stannite CuZn2GaS4, (001) facet, outermost layer half a plane of Zn, subsurface 2 S, from the bulk band edges
functional: r2SCAN
ionisation energy: 5.04 eV